KTcAs (space group P4/nmm); r²SCAN+rVV10 (remark: the magnetic order is undecided); largest local moment: 0.72 Bohr magnetons; volume magnetization μ_0M: 0.00 T; abs(P(E_F)): 0.0 %; energy by which FM order is favored over the best competing order: -1 meV per magnetic atom
trigonal Cr2CClF (space group P3m1, No. 156); r²SCAN+rVV10; largest local moment: 2.44 Bohr magnetons; volume magnetization μ_0M: 0.00 T
half-Heusler MnPdSb (space group F-43m); GGA-PBE; largest local moment: 3.93 Bohr magnetons; volume magnetization μ_0M: 0.79 T; abs(P(E_F)): 47 %; energy by which FM order is favored over the best competing order: 122 meV per magnetic atom [expt.: ordered moment 3.95 μB (half-Heusler, for Mn, spin moment only, XMCD sum rules), saturation moment per atom 1.32 μB (C1b)]
monoclinic KMoCl3 (space group C2/m, No. 12); r²SCAN+U+rVV10; largest local moment: 2.77 Bohr magnetons; volume magnetization μ_0M: 0.00 T
orthorhombic CrAsO3 (space group Pnma, No. 62); r²SCAN+rVV10; largest local moment: 2.42 Bohr magnetons; volume magnetization μ_0M: 0.00 T; energy by which FM order is favored over the best competing order: -5 meV per magnetic atom
monoclinic Sc5Re2O12 (space group C2/m, No. 12); GGA-PBE; largest local moment: 0.19 Bohr magnetons; volume magnetization μ_0M: 0.00 T; energy by which FM order is favored over the best competing order: -5 meV per magnetic atom
tetragonal Ca(O2)2 (space group P4/mmm, No. 123); r²SCAN; largest local moment: 0.27 Bohr magnetons; volume magnetization μ_0M: 0.00 T; energy by which FM order is favored over the best competing order: -17.6 meV per magnetic atom
RbMn3CrO8 (space group P-3m1); r²SCAN+rVV10; largest local moment: 2.57 Bohr magnetons; volume magnetization μ_0M: 0.00 T; energy by which FM order is favored over the best competing order: -5 meV per magnetic atom